Computed values

GeScInS$_4$ (space group R3m, No. 160) by PBE (remark: doubtful: the gap is so narrow that the bands may be inverted) → hole mass (harmonic mean over directions) 0.720 m_e
trigonal Se (space group P3221) by PBE+D3(BJ) → lattice constant a 4.058 Å, lattice constant c 5.138 Å, density 5.370 g/cm³, mean distance to the nearest neighbour 2.445 Å, shortest distance from Se to its first shell of neighbours 2.445 Å, longest distance from Se to its first shell of neighbours 2.445 Å; vs experimental value: a = 4.364, c = 4.959 Å (metallic, hexagonal A8, 298 K), density 4.81 g/cm³ (gray (metallic), hexagonal, 293 K)
3C-SiC (space group F-43m) by PBE (remark: doubtful: it includes the strain energy of another functional's geometry) → energy relative to the P63mc (form 1) structure 0.68 meV/atom
TiIn (space group P-6m2) by PBEsol → net moment 0.1 μB/atom
pyrochlore Lu$_2$Ti$_2$O$_7$ by r2SCAN → theoretical band gap 3.1 eV
GdGa$_2$AlO$_6$ (space group Cm, No. 8) by PBEsol → energy of formation -2.5 eV/atom
CSi4 (space group R3m) by PBEsol → theoretical band gap 0.0 eV; vs experimental value: Si0.8C0.2 (alloy, amorphous): band gap 2.0 eV (film, plasma-deposited from SiH4 and C2H4)
PbCdS$_2$ (space group R3m, No. 160) by PBE → density 5.208 g/cm³, mean distance to the nearest neighbour 2.665 Å, lattice constant a 4.253 Å, lattice constant c 46.86 Å, mean distance from the S site to its first shell of neighbours 2.703 Å